crystal, space group, functional, remark, enthalpy of mixing ΔH_mix from the Pnma end members TiCoSi and TiNiSi [meV atom⁻¹]
Ti₄CoNi₃Si₄, Pm, DFT (LDA), doubtful: it includes the strain energy of another functional's geometry, 3.535